Computed values

With PBEsol, we obtain for C_i^{0} in Ba-Rh compound Ba2Rh (P-3m1, trigonal) (36-site supercell, μ_Ba at the Ba-rich limit) a defect formation enthalpy ΔH_f of 0.23 eV.

With MACE-MPA-0 (machine-learned potential), we obtain for V_S^{0} (2-fold site) in bismuth sulfide (P-1, triclinic) (30-site supercell, μ_Bi at the Bi-rich limit) a defect formation enthalpy ΔH_f of 0.56 eV.

With SevenNet-l3i5 (machine-learned potential), we obtain for a neutral W-on-Ta antisite in TaW4Mo (P-3m1) (36-atom cell, from the pure elements) a defect formation enthalpy ΔH_f of 0.59 eV.

With HSE06, we obtain for V_Ge^{0} in AgGeAsO5 (C2/c, monoclinic) (relative to the pure elements, supercell of 32 atoms) (remark: doubtful: it includes the strain energy of another functional's geometry) a defect formation enthalpy ΔH_f of 8.95 eV.

With PBEsol, we obtain for a neutral Co-on-Nb antisite in Nb2Cr3Co (R-3m) (24-atom cell, from the pure elements) a defect formation enthalpy ΔH_f of 0.87 eV.

Calculations on a neutral Zn vacancy (8-fold site) in Sc3Pt2Zn9 (C2/m) (28-atom cell, from the pure elements) with PET-MAD-S 1.6 (machine-learned potential) yield a defect formation enthalpy ΔH_f of 0.86 eV.

With PBEsol, we obtain for V_Zr^{0} (8-fold site) in Zr5Ge3O (P63/mcm, hexagonal) (relative to the pure elements, supercell of 36 atoms) a defect formation enthalpy ΔH_f of 2.69 eV.

Calculations on a neutral O vacancy (site 3 of 3) in Ga2O3 (R3m) (35-atom cell, Ga-rich) with r²SCAN yield a defect formation enthalpy ΔH_f of 2.11 eV.

With PET-OMat-S (machine-learned potential), we obtain for Te_i^{0} in Li2YBiTe4 (lithium yttrium bismuth telluride) (P2/m, monoclinic) (relative to the pure elements, supercell of 32 atoms) a defect formation enthalpy ΔH_f of 1.61 eV.

With HSE06, we obtain for B_i^{0} in Ga2AlB3As6 (Cm, monoclinic) (relative to the pure elements, supercell of 48 atoms) (remark: doubtful: it includes the strain energy of another functional's geometry) a defect formation enthalpy ΔH_f of 2.95 eV.

With optPBE-vdW, we obtain for Sn_Pd^{0} (site 1 of 3) in Sr2Pd4Sn3As (strontium palladium tin arsenide) (P-4m2, tetragonal) (relative to the pure elements, supercell of 30 atoms) (remark: doubtful: it includes the strain energy of another functional's geometry) a defect formation enthalpy ΔH_f of 1.20 eV.

With r²SCAN, we obtain for V_K^{0} in potassium germyl (Pmn21, orthorhombic) (relative to the pure elements, supercell of 40 atoms) (remark: doubtful: it includes the strain energy of another functional's geometry) a defect formation enthalpy ΔH_f of 3.27 eV.